Crystal, Symmetry, System, Method, Remark, Result
amorphous Si2N2O, -, nitrogen vacancy (V_{N}), HSE06, this method missed its lab check in oxides; a learned potential made the glass, site-to-site standard deviation of the vertical transition level (0 → +1) relative to the valence band maximum 0.53 eV
Sr2Ca2Bi2S, #139, electron transport, HSE06 with spin–orbit coupling, -, "Seebeck coefficient (1e+18 cm⁻³ doping, 900 K) -464 uV/K; Seebeck coefficient (1e+19 cm⁻³ doping, 900 K) -328 uV/K; Seebeck coefficient (1e+20 cm⁻³ doping, 900 K) -160 uV/K; Seebeck coefficient (1e+21 cm⁻³ doping, 900 K) -87 uV/K"
MgAuIn2, Cmcm, 197Au Mössbauer spectrum, r²SCAN, -, quadrupole splitting (QS) at the Au site 0.50 mm/s; main component V_zz of the EFG tensor at Au 4.50 ×10²¹ V/m²; electric field gradient asymmetry η at the gold nucleus 0.55
γ-Ge3N4, Fd-3m, interstitial Ge, r2SCAN with HSE06 band edges, further charges may be stable, E_c − ε(2+/0) 0.63 eV